Calculated properties

a mean-field microkinetic model on optB88-vdW//rev-vdW-DF2 (worse than guessing on published processes) predicts that Ir thermal ALD (Ir(EtCp)(CHD)/purge/H2O/purge) on Ir(211) (doses: 10 Pa for 2 s then 100 Pa for 10 s, with 5 s purges, chd: 1,3-cyclohexadiene) (remark: this model missed its lab check; every site acts as a step edge in the model; the precursor already loosens a ligand as it lands; the model has no sink for the precursor's carbon, so any that stays limits growth; unlimited, CVD-like growth from an endless supply of gas; not yet steady) has a net Ir GPC at 400 °C of 0.85 atoms/nm².